First-principles data

1. Pca2_1 HfO2 (011) slab in vacuum (8 cation layers), polar axis c, with 1 HF taken up on each face per 37 Å² cell: LDA on r²SCAN+rVV10 geometries (remark: not checked against measurements) parent bulk phase energy with the monoclinic (P21/c) bulk set to zero 48.6 meV per cation
2. free-standing (112) slab of tetragonal (P42/nmc) ZrO2 with 8 cation layers, indexed on a 3.6 × 3.6 × 5.2 Å cell, 2×1 cell, bare: PBEsol on r²SCAN+rVV10 geometries (remark: not checked against measurements) parent bulk phase energy with the monoclinic (P21/c) bulk set to zero 78.7 meV per cation